Calculated properties

r2SCAN+rVV10 with HSE06 band edges predicts that F-43m ZnS(110) on I-4 ZnAl2Se4(100) has a hole barrier from the film into the substrate of -0.108 eV and an electron barrier from the substrate into the film of 0.0674 eV. r2SCAN+rVV10 with HSE06 band edges predicts that a film of cubic ceria (111) on monoclinic Ag₂ZnSiS₄ (010) has a hole barrier from the film into the substrate of -1.63 eV and an electron barrier from the substrate into the film of -1.13 eV. r2SCAN+rVV10 with HSE06 band edges gives Pna21 MgSiN2(010) on P63mc AlN(11-20) a hole barrier from the film into the substrate of -0.134 eV and an electron barrier from the substrate into the film of -0.191 eV. r2SCAN+rVV10 with HSE06 band edges predicts that a film of trigonal BaMg₂As₂ (0001) on cubic lanthanum hafnate (110) has a hole barrier from the film into the substrate of 3.46 eV and an electron barrier from the substrate into the film of -0.869 eV. r2SCAN+rVV10 with HSE06 band edges predicts that a film of tetragonal silver pertechnetate (112) on monoclinic yttrium niobate (221̄) has a hole barrier from the film into the substrate of 0.142 eV and an electron barrier from the substrate into the film of -2.52 eV. r2SCAN+rVV10 with HSE06 band edges predicts that a film of cubic yttrium oxide (110) on cubic boron nitride (110) has a hole barrier from the film into the substrate of -1.24 eV and an electron barrier from the substrate into the film of -1.36 eV. r2SCAN+rVV10 with HSE06 band edges gives a film of cubic strontium fluoride (110) on cubic lithium orthoniobate (110) a hole barrier from the film into the substrate of -2.97 eV and an electron barrier from the substrate into the film of 0.622 eV. r2SCAN+rVV10 with HSE06 band edges predicts that a film of hexagonal lithium phosphide (101̄0) on silica (100) (P4₃2₁2) has a hole barrier from the film into the substrate of 4.39 eV and an electron barrier from the substrate into the film of -1.92 eV.